r²SCAN run on Ta at the Σ5 (310)[001] symmetric tilt grain boundary in bcc Mo, one solute atom per 0.78 nm² (remark: this method missed its lab check) finished: E_seg at the most favorable segregation site, relative to a substitutional site in bulk Mo (negative if bound) = 0.03 eV